First-principles data

ScInSi2O7 (C2/m); GGA-PBEsol; formation energy -2.74 eV per atom
ScInO3 (R32); MS2 (remark: doubtful: it includes the strain energy of another functional's geometry); formation energy -2.62 eV per atom
B2NSb (P-6m2); DFT-LDA; formation energy 1.48 eV per atom
CdHg4STe4 (Imm2); PBE+D3(BJ) (remark: doubtful: it includes the strain energy of another functional's geometry); formation energy -0.16 eV per atom
Li$_2$Zn$_2$NP (No. 160); PBE+D3(BJ) (remark: doubtful: it includes the strain energy of another functional's geometry); formation energy -0.39 eV per atom
Rb$_2$Cr$_2$O$_3$F$_2$ (No. 8); PBE+U; formation energy -2.27 eV per atom
ordered Zr$_{0.5}$Hf$_{0.5}$S$_2$ (No. 65); PET-OMAD-S (machine-learned potential); formation energy -1.49 eV per atom
GeSSe, freestanding sheet; GGA-PBEsol; formation energy -0.20 eV per atom
Ca3Zr3In2C2 (P-4m2); r2SCAN meta-GGA; formation energy -0.40 eV per atom
Al3Se2S (Cm); DFT-LDA; formation energy -0.81 eV per atom
TiSn2S4Se2 (P-3m1); PBE+D3(BJ); formation energy -0.71 eV per atom
La$_2$NiAlO$_6$ (No. 12); GGA-PBE; formation energy -2.65 eV per atom
La2RhZn (P4/mmm); BLYP; formation energy -0.57 eV per atom
ordered Mg$_{0.4}$Hg$_{0.2}$Zn$_{0.4}$Te (No. 160), R3m ordering, 12% unlike pairs; GGA-PBE; formation energy -0.54 eV per atom
GaInBN$_3$ (No. 156); r2SCAN meta-GGA; formation energy -0.15 eV per atom
SnCSi14 (P-42m); DFT-LDA; formation energy 0.10 eV per atom
TiNbO4 (I-4m2); LAK (remark: doubtful: it includes the strain energy of another functional's geometry); formation energy -3.00 eV per atom
Ti2RuIrO8 (Cmm2); DFT-LDA (remark: doubtful: it includes the strain energy of another functional's geometry); formation energy -2.47 eV per atom
ordered Zr$_{0.5}$Ti$_{0.5}$As (No. 187), P$\bar{6}$m2 ordering, 9% unlike pairs; PET-OMat-S (machine-learned potential); formation energy -1.02 eV per atom
ZrNbO$_4$ (No. 59); GGA-PBE (remark: doubtful: it includes the strain energy of another functional's geometry); formation energy -2.84 eV per atom
BiSbTe$_3$ (No. 71); r2SCAN meta-GGA; formation energy -0.01 eV per atom
cubic ZrO2 (Fm-3m); r2SCAN meta-GGA (remark: doubtful: it includes the strain energy of another functional's geometry); formation energy -3.75 eV per atom; vs measured: ZrO2 (baddeleyite, P21/c): formation enthalpy = -258.2 kcal/mol
KLaHf$_2$O$_6$ (No. 38); SevenNet-0+D3(BJ) (machine-learned potential); formation energy -3.42 eV per atom
Ag$_5$CuSn$_2$ (No. 25); PET-MAD-S 1.6 (machine-learned potential); formation energy 0.06 eV per atom